| Compound | Space group | System | Theory | E_form [eV] |
|---|---|---|---|---|
| PbSc4Hf2O12 | P1 | neutral O vacancy, O-rich | DFT (r2SCAN) | 2.02 |
| Ag2Pd2O7 | Fd-3m | neutral O vacancy, O-rich | DFT (PBEsol) | 0.93 |